DFT results

## B-type scandium oxide (space group C2/m), neutral Sc vacancy (VSc) (site 3 of 3), in the scandium-rich limit, using a cell of 45 atoms
r²SCAN results
E_form: 13.81 eV

## Zn2HgSeTe2 (space group P3m1), neutral antisite Zn on the Hg sublattice (ZnHg), relative to the pure elements, supercell of 24 atoms
revPBE results
remark: doubtful: it includes the strain energy of another functional's geometry
E_form: -0.80 eV

## gallium aluminum antimonide GaAl5Sb6 (space group Pm), neutral Al vacancy (VAl) (site 4 of 5), relative to the pure elements, supercell of 24 atoms
SevenNet-l3i5 (machine-learned potential) results
E_form: 1.24 eV

## layered lithium cobalt oxide, neutral F interstitial (F_i), relative to the pure elements, supercell of 28 atoms
r²SCAN+rVV10 results
remark: doubtful: it includes the strain energy of another functional's geometry
E_form: 1.67 eV

## WGeSi (space group Cm), neutral W vacancy (VW) (next to 8 Ge and 2 Si), relative to the pure elements, supercell of 36 atoms
DFT-LDA results
remark: doubtful: it includes the strain energy of another functional's geometry
E_form: 1.81 eV

## MgCdZnO3 (space group P3m1), neutral O vacancy (next to 1 Mg and 3 Zn), 24-atom cell, from the pure elements
GGA-PBE results
E_form: 4.35 eV

## Al8BC5 (space group R-3m), neutral antisite C on the Al sublattice (CAl) (site 3 of 4), relative to the pure elements, supercell of 42 atoms
GGA-PBEsol results
E_form: 2.94 eV

## ε-Ti2N (space group P42/mnm), neutral O interstitial, 24-atom cell, Ti-rich
GGA-PBEsol results
E_form: -3.70 eV

## vanadium aluminum carbide MAX phase (space group P63/mmc), neutral vanadium vacancy (Vac_V), relative to the pure elements, supercell of 32 atoms
GGA-PBEsol results
E_form: 4.00 eV

## intermetallic Ru11Rh (space group Amm2), neutral H interstitial (H_i), in the ruthenium-rich limit, using a cell of 36 atoms
MACE-MPA-0 (machine-learned potential) results
E_form: 0.28 eV

## Ta3SbO10 (space group Pm), neutral native O interstitial (O_i), relative to the pure elements, supercell of 28 atoms
r²SCAN results
remark: doubtful: it includes the strain energy of another functional's geometry
E_form: 1.16 eV

## cadmium telluride (space group P3m1), neutral Cd vacancy (VCd), in the cadmium-rich limit, using a cell of 36 atoms
GGA-PBEsol results
E_form: 2.45 eV

## intermetallic RuCoNiAl (space group F-43m), neutral antisite Ni on the Co sublattice (NiCo), relative to the pure elements, supercell of 32 atoms
MS2 results
remark: doubtful: it includes the strain energy of another functional's geometry
E_form: -0.28 eV

## Hg6SSe2Te3 (space group P3m1), neutral Hg vacancy (VHg) (site 6 of 6), relative to the pure elements, supercell of 36 atoms
MACE-MPA-0 (machine-learned potential) results
E_form: 0.94 eV

## RbSn2AsBr2 (space group P-6m2), neutral Sn vacancy (VSn), relative to the pure elements, supercell of 24 atoms
PW91 results
remark: doubtful: it includes the strain energy of another functional's geometry
E_form: -0.04 eV

## indium gallium aluminum arsenide In2GaAlAs4 (space group R3m), neutral antisite Ga on the As sublattice (GaAs) (next to 1 Al and 3 In), relative to the pure elements, supercell of 32 atoms
GGA-PBEsol results
remark: doubtful
E_form: 1.73 eV

## gallium aluminum antimonide GaAl2Sb3 (space group P3m1), neutral Al vacancy (VAl) (site 1 of 2), relative to the pure elements, supercell of 24 atoms
PBEsol+D3(BJ) results
remark: doubtful: it includes the strain energy of another functional's geometry
E_form: 2.60 eV

## lautite (CuAsS), neutral native As interstitial (As_i), relative to the pure elements, supercell of 24 atoms
r²SCAN+D3(BJ) results
remark: doubtful: it includes the strain energy of another functional's geometry
E_form: 2.19 eV

## In2GaAlN4 (space group I-4), neutral N vacancy, 32-atom cell, from the pure elements
SevenNet-l3i5 (machine-learned potential) results
E_form: 2.92 eV

## tantalum niobium carbide TaNb3C4 (space group Pm-3m), neutral antisite Nb on the Ta sublattice (NbTa), relative to the pure elements, supercell of 32 atoms
PET-MAD-S 1.6 (machine-learned potential) results
E_form: 0.14 eV

## Ca2NF (space group R-3m), neutral N vacancy, 28-atom cell, from the pure elements
PBE+D3(BJ) results
remark: doubtful: it includes the strain energy of another functional's geometry
E_form: 3.73 eV

## GaAlAsSb (space group P3m1), neutral antisite As on the Sb sublattice (AsSb), relative to the pure elements, supercell of 36 atoms
MACE-MPA-0 (machine-learned potential) results
E_form: -0.49 eV

## HZO (space group I41/a), neutral native Hf interstitial (Hf_i), relative to the pure elements, supercell of 24 atoms
PW91 results
remark: doubtful: it includes the strain energy of another functional's geometry
E_form: 3.60 eV

## gallium aluminum nitride GaAl3N4 (space group P-43m), neutral Al vacancy (VAl), relative to the pure elements, supercell of 32 atoms
DFT-LDA results
E_form: 10.04 eV

## Sn2PtS3Se3 (space group Cm), neutral Se vacancy (site 1 of 3), 36-atom cell, from the pure elements
r²SCAN+rVV10 results
E_form: 1.93 eV

## intermetallic TaNbW5Mo (space group R3m), neutral W vacancy (VW) (next to 1 Mo, 1 Nb, 3 Ta and 9 W), relative to the pure elements, supercell of 32 atoms
LAK results
remark: doubtful: it includes the strain energy of another functional's geometry
E_form: 3.42 eV

## D019 Ti3Ga, neutral Ti vacancy (VTi), in the titanium-rich limit, using a cell of 24 atoms
GGA-PBEsol results
E_form: 2.08 eV

## Al5As4Sb (space group I-4m2), neutral Al vacancy (site 2 of 3), 30-atom cell, from the pure elements
GGA-PBEsol results
E_form: 3.90 eV

## B1 lead telluride, neutral native Te interstitial (Te_i), in the lead-rich limit, using a cell of 32 atoms
GGA-PBEsol results
E_form: 3.17 eV

## tungsten molybdenum nitride WMoN2 (space group P-6m2), neutral W vacancy (VW), relative to the pure elements, supercell of 36 atoms
GGA-PBE results
remark: doubtful: it includes the strain energy of another functional's geometry
E_form: -1.87 eV

## Si3CGe2 (space group Cm), neutral C vacancy, 30-atom cell, from the pure elements
DFT-LDA results
remark: doubtful: it includes the strain energy of another functional's geometry
E_form: 0.99 eV

## In4GaP3As2 (space group Cm), neutral In-on-P antisite (site 1 of 3), 30-atom cell, from the pure elements
MACE-MPA-0 (machine-learned potential) results
E_form: 1.05 eV